Calculated properties

r²SCAN predicts that P2 Th1 in Pnma, no. 62 has a shear modulus of 58.7 GPa, a Young's modulus of 148 GPa, a Poisson ratio of 0.26, a density of 7.39 g/cm³, a hydrostatic bulk modulus of 103 GPa and a universal anisotropy index of 0.33.
r²SCAN+rVV10 gives In4PbBi3 in I4/mcm a shear modulus of 11.6 GPa, a Young's modulus of 32.0 GPa, a Poisson ratio of 0.38, a density of 9.23 g/cm³, a hydrostatic bulk modulus of 45.2 GPa and a universal anisotropy index of 3.6.
r²SCAN predicts that Sc2GeS in R-3m has a shear modulus of 51.5 GPa, a Young's modulus of 129 GPa, a Poisson ratio of 0.25, a density of 4.15 g/cm³, a hydrostatic bulk modulus of 85.4 GPa and a universal anisotropy index of 0.65.
r²SCAN predicts that Ag1 In2 La3 in P4/mmm, no. 123 has a shear modulus of 22.0 GPa, a Young's modulus of 57.6 GPa, a Poisson ratio of 0.31, a density of 6.99 g/cm³, a hydrostatic bulk modulus of 50.3 GPa and a universal anisotropy index of 1.2.
r²SCAN predicts that Ag2 Al3 Y2 in C2/m, no. 12 has a shear modulus of 50.5 GPa, a Young's modulus of 127 GPa, a Poisson ratio of 0.25, a density of 5.49 g/cm³, a hydrostatic bulk modulus of 85.5 GPa and a universal anisotropy index of 0.16.
r²SCAN predicts that Al2 Cl2 O5 Sr3 in P212121, no. 19 has a shear modulus of 38.6 GPa, a Young's modulus of 101 GPa, a Poisson ratio of 0.31, a density of 3.71 g/cm³, a hydrostatic bulk modulus of 86.4 GPa and a universal anisotropy index of 0.03.
r²SCAN gives Fe5 Mo1 in F-43m, no. 216 a shear modulus of 87.9 GPa, a Young's modulus of 221 GPa, a Poisson ratio of 0.26, a density of 8.31 g/cm³, a hydrostatic bulk modulus of 153 GPa and a universal anisotropy index of 0.43.
r²SCAN gives Cr1 Rh4 Zn3 in P4/mmm, no. 123 a shear modulus of 87.8 GPa, a Young's modulus of 230 GPa, a Poisson ratio of 0.31, a density of 10.3 g/cm³, a hydrostatic bulk modulus of 200 GPa and a universal anisotropy index of 0.68.
r²SCAN gives La5 Mg1 in P-62m, no. 189 a shear modulus of 12.6 GPa, a Young's modulus of 32.4 GPa, a Poisson ratio of 0.29, a density of 5.72 g/cm³, a hydrostatic bulk modulus of 25.5 GPa and a universal anisotropy index of 0.12.
r²SCAN gives Ag4 Au1 In1 in C2/m, no. 12 a shear modulus of 25.3 GPa, a Young's modulus of 70.2 GPa, a Poisson ratio of 0.39, a density of 11.4 g/cm³, a hydrostatic bulk modulus of 104 GPa and a universal anisotropy index of 1.9.
r²SCAN predicts that Al1 Cu2 Sr1 in P63/mmc, no. 194 has a shear modulus of 30.3 GPa, a Young's modulus of 77.6 GPa, a Poisson ratio of 0.28, a density of 4.74 g/cm³, a hydrostatic bulk modulus of 56.4 GPa and a universal anisotropy index of 2.6.
r²SCAN+U+rVV10 gives Cs6Fe2O5 in C2/m a shear modulus of 11.4 GPa, a Young's modulus of 30.8 GPa, a Poisson ratio of 0.35, a density of 5.04 g/cm³, a hydrostatic bulk modulus of 32.7 GPa and a universal anisotropy index of 2.8.